Calculated properties

orthorhombic VTiGe (Pnma, orthorhombic) | OFR2 | electronic DOS in a window of about ±0.4 eV centered on the Fermi energy: 0.655 states/eV per atom
cubic Fe<sub>4</sub>TaHf (F-43m, cubic) | GGA-PBEsol | electronic DOS in a window of about ±0.4 eV centered on the Fermi energy: 1.065 states/eV per atom | electron spin polarization in an energy window around E<sub>F</sub>: -19.38 % | largest single-site spin moment (m<sub>max</sub>): 1.676 μB
Nb3SiN (Cmcm) | MACE-MPA-0 (machine-learned potential) | average volume per atom: 14.0 Å^3/atom
orthorhombic NiZrSi<sub>2</sub> (Cmcm, orthorhombic), (001) facet, 13.4 Å film | HSE (remark: doubtful: it includes the strain energy of another functional's geometry) | E<sub>surf</sub>: 1.58 J/m^2